First-principles data

Compound	Symmetry	System	Method	Result
MnFe7	Fm-3m, no. 225	-	PBEsol+SOC	N(E) within ~0.2 eV of E_F 1.260 states/eV per atom; maximum atom-resolved spin moment 3.021 μ_B; maximum on-site orbital magnetic moment (absolute value) 0.067 μ_B
Ru3CuGa4	R-3m, no. 166	at 12 GPa	MS-PBEl	N(E) within ~0.2 eV of E_F 0.234 states/eV per atom